| crystal | symmetry | theory | remark | formation energy from the elements [eV/atom] |
|---|---|---|---|---|
| ordered InTe₀.₂₅Se₀.₂₅S₀.₅ | Pm, No. 6 | DFT-PBEsol | - | -0.42 |
| BaCu<sub>2</sub>O<sub>2</sub> | I4<sub>1</sub>/amd, tetragonal | DFT (LDA) | doubtful: it includes the strain energy of another functional's geometry | -1.49 |
| SbB<sub>2</sub>N<sub>3</sub> | P6<sub>3</sub>/mmc, hexagonal | DFT (LDA) | doubtful: it includes the strain energy of another functional's geometry | 0.40 |
| In3PAs2 | P3m1 | PBE+D3(BJ) | - | -0.19 |